Task: estimate the r²SCAN+rVV10 result for a surface Hf atom (bonded to 6 O; 2.3 Å below the adsorbate-free surface's top heavy atom) beside intact adsorbed Hf(NMe2)4 on hydroxylated (-111) facet of m-HfO2 bearing 2.3 terminal and 2.3 bridging OH groups plus 2.3 adsorbed H2O per nm² (adsorbed at an areal density of 0.76/nm²) (remark: at best metastable, as a reacted form is lower; a bond of the surface opens).
Answer: shortest bond length Hf-O 1.98 Å and longest bond length Hf-O 2.26 Å